Calculated properties

Q: What does RPBE//rev-vdW-DF2 give for the reaction Rh(acac)(cod)* → Rh(acac)* + cod* on Rh(111) precovered with 5.7 NH per nm² (1.57 nm² cell, acac: acetylacetonate, cod: 1,5-cyclooctadiene) (remark: the clean surface's value is doubtful; only an estimate, as no saddle converged; it binds differently on the clean surface)?
A: The energy of the transition state less that on the clean surface, both relative to the gas is 0.37 eV.

Task: estimate the DD-PBE0 on HSE06 geometries result for a nearest-neighbor Al_{Si}–Na_{i} pair in α-quartz SiO2 (defect charge +1, electron spin 1/2, point symmetry ~C1) (remark: HSE06, which gave the structure, may spread the hole too far).
Answer: net spin on all the Al atoms -0.01 electrons, net spin on all the Na atoms 0.00 electrons, net spin on all the O atoms 1.02 electrons and net spin on all the Si atoms -0.01 electrons

Task: estimate the r2SCAN+rVV10 result for rock salt Zn0.67Mg0.33O with Se on 8.33% of the anion sites (relaxed lattice parameters and positions (zero stress), one Zn32Mg16O44Se4 SQS, no configurational averaging) (remark: this method missed its lab check).
Answer: energy relative to the wurtzite phase 139.6 meV per formula unit

Task: estimate the r2SCAN+rVV10 result for the etch step Cl2(g) → Cl (on 2 Au) + Cl (on 3 Au) (Cl2 breaking its Cl-Cl bond) on bare Au(111) (1.16 nm² cell) (remark: a structure isn't fully relaxed).
Answer: zero-point correction to the activation barrier (from the start of the path) 0.00 eV and zero-point correction to the transition-state energy (relative to the separated reactants) -0.01 eV

Task: estimate the r2SCAN meta-GGA result for Pca2₁ ZrO2 with Zn on 6.25% and W on 6.25% of the cation sites (σ = 0, one Zr28Zn2W2O64 SQS supercell, coherent polarization reversal with polar/spacer layer exchange) (remark: the same calculation in r2SCAN+rVV10 missed its lab check; another path to the same state is lower; real films switch at far lower fields).
Answer: intrinsic coercive field from the path's steepest slope (forward) 8.1 MV/cm and intrinsic coercive field from the path's steepest slope (backward) 5.6 MV/cm

Q: What does r2SCAN meta-GGA give for Br trapped at a vacancy of Au in AuAl2 (space group Fm-3m) (Br next to 8 Al)?
A: The shortest Br-Al distance is 2.95 Å and the distance of Br from the nearest ideal Au site (a vacated one) is 0.00 Å.

Task: estimate the harmonic transition-state theory on rev-vdW-DF2 result for the elementary step Mo(C6H6)2* → Mo(C6H6)* + C6H6* on Mo(110) at an O precoverage of 4.6 nm⁻² (1.75 nm² of surface per periodic cell) (remark: this method missed its lab check on clean surfaces' barriers; the path may rise further; only an estimate, as no saddle converged; may be too fast, as any rise to the separated fragments isn't counted).
Answer: log10 of the forward rate constant in s⁻¹ (200 °C) 4.4, log10 of the forward rate constant in s⁻¹ (300 °C) 5.7 and log10 of the forward rate constant in s⁻¹ (400 °C) 6.7

Task: estimate the r2SCAN molecular dynamics result for the recoil ejection of AlF from the surface of fluorinated α-Al2O3(0001), with 15.3 bridging F per nm², then modified (O replaced by 2 F: 0.7 per nm²) (kick along the outward normal to the group AlF as a whole, which has 3 Al-F bonds to the surface and whose Al lies 1.63 Å below the highest atom, 1.37 nm² cell at 0 K, one trajectory after a recoil of 17.78 eV, the departing fragment being the kicked atoms with any ligands that hung on them, less any that have broken away).
Answer: force pulling the departing fragment back (at 6.27 fs) 6.59 eV/Å, force pulling the departing fragment back (at 12.79 fs) 8.38 eV/Å, force pulling the departing fragment back (at 20.15 fs) 7.65 eV/Å, force pulling the departing fragment back (at 29.85 fs) 6.03 eV/Å, force pulling the departing fragment back (at 43.74 fs) 1.98 eV/Å and force pulling the departing fragment back (at 59.68 fs) 1.78 eV/Å

Q: What does r2SCAN meta-GGA give for a nearest-neighbor N_{O}–S_{O} pair in baddeleyite-type HfO2 (charge +1, at a 3-fold site of O, C1 symmetry, atom: the defect's S, with 1 N, 3 Hf and 6 O as neighbours)?
A: The on-site force constant (stiffest axis, with all other atoms held) is 29.3 eV/Å², the on-site force constant (middle axis, with all other atoms held) is 14.2 eV/Å² and the on-site force constant (softest axis, with all other atoms held) is 10.9 eV/Å².

Q: What does ωB97X-D3(BJ) give for the transition state of the gas-phase abstraction ScCp2Cl + SiCl3 → ScCp2 + SiCl4 (S = 1/2 pathway)?
A: The magnitude of the imaginary frequency is 49 cm-1, the Sc-Cl distance (additional bond between the two reactants) is 2.65 Å, the Sc-Cl Mayer bond order (additional bond between the two reactants) is 0.49, the Sc-Si distance (additional bond between the two reactants) is 2.71 Å, the Sc-Si Mayer bond order (additional bond between the two reactants) is 0.41 and the total Hirshfeld charge on the first reactant's atoms is 0.07 e.

Task: estimate the rev-vdW-DF2//r2SCAN+rVV10 result for the reaction F(g) → F(surface) on F/Ag(111) with 3.5 F atoms nm⁻² adsorbed on the originally clean surface (simulation cell with a 0.86 nm² cross-section parallel to the surface) (remark: r2SCAN+rVV10 missed its lab check).
Answer: mean reaction energy (from zero up to this coverage) -3.71 eV

Task: estimate the HSE06 ΔSCF on r2SCAN geometries result for an O atom (neighbours In at 2.05 Å (which has 5 O), In at 2.13 Å (4 O), In at 2.19 Å (5 O); 3.24 Å from the defect) at an O vacancy (charge 0; the missing O was bonded to 3 In and 1 Zn; nearest metals In at 2.0 Å, In at 2.1 Å, In at 2.5 Å, Zn at 2.8 Å and In at 3.0 Å) in In-Zn-O in the amorphous phase (In:Zn at. ratio 2:1) (remark: not checked against measurements; a learned potential made the glass; it may ionize in a larger cell).
Answer: core-level O 1s binding-energy shift (relative to its element's mean in the defect-free film) -0.54 eV

Task: estimate the PBEsol ΔSCF on r2SCAN+rVV10 geometries result for a C atom (in CHO2; bonded to H and 2 O) of reacted HCOOH (split into CHO2 (on Ga) and H (on N)) on bare GaN (10-10) substrate (surface concentration Γ = 1.01 nm⁻²) (remark: its lab check passed, but had no case like this; other products may be lower; less sure, as electrons probably drifted into a level that the hole pulls down).
Answer: core-level C 1s binding energy (from the vacuum level of the adsorbate-free surface, calibrated to one measured line) 293.47 eV

Task: estimate the HISS result for interstitial hydrogen near the Si(001)/SiO2 interface (model 2) (depth 0.1 Å into Si measured from interface 1, 2 Si neighbours bonded at charge +1, 1 Si at charge -1, Fermi energy at the Si VBM, H2-molecule reference) (remark: one site in one model; includes a wider rearrangement of the stack; its rebonding leaves an atom further out short of a bond; not checked against measurements).
Answer: formation energy (charge 0) 1.31 eV and formation energy (charge -1) 2.30 eV

Q: What does DD-PBE0 on HSE06 geometries give for a nearest-neighbor Li_{Zn}–Zn_{Ga} pair in InGaZnO4 (space group P2/m) (Ga and Zn ordered in rows, charge +1, spin 3/2, about C1 symmetry, nucleus: O with 1 Ga at 1.92 Å, 1 Li at 2.00 Å and 1 Zn at 2.05 Å, 3.34 Å from the atom with the most spin)?
A: The isotropic ¹⁷O hyperfine coupling a is -16.6 MHz, the axial ¹⁷O hyperfine coupling b (A∥ = a + 2b) is -41.8 MHz, the quadrupole coupling eQVzz/h of ¹⁷O is -13.4 MHz and the net spin on the atom (in its Voronoi cell) is 0.827 electrons.

Task: estimate the r2SCAN+rVV10 with PBEsol's Born charges and ε∞ result for the 16-formula-unit anatase TiO2 cell containing 1 substitutional In_Ti and 1 interstitial H_i (lowest-energy arrangement found, stress-free, space group Pm, axes of the ideal anatase cell with a ≤ b, single domain at 0 K, clamped strain) (remark: this method missed its lab check; the cell is polar, so this may be a frozen ferroelectric's response).
Answer: permittivity between fields of ±1 MV/cm (along a) 70.9, polarization induced by 1 MV/cm (along a, in the stiffer sense) 5.64 μC/cm², energy density stored at 1 MV/cm (along a, in the stiffer sense) 2.57 J/cm³, polarization induced by 1 MV/cm (along a, in the softer sense) 6.75 μC/cm² and energy density stored at 1 MV/cm (along a, in the softer sense) 2.87 J/cm³